Calculated properties

* trigonal MgGa₂Hf₂Se₈ [No. 164], element: Se: r2SCAN+rVV10 Se vacancy formation energy E_vac at the surface 4.00 eV
* tetragonal CaMg₄Se₄S [No. 87]: r2SCAN+rVV10 magnetic moment 0.00 μB/atom
* Bi2Mg16Cd7Te23 [P1], (010) surface: r²SCAN surface formation energy 0.28 J m⁻²
* cubic HgSn₆As₂ [No. 227]: the study of doping limits (r2SCAN, against HSE06's band edges) p-type pinning level E_pin − E_VBM 0.70 eV, n-type pinning energy below the CBM -0.28 eV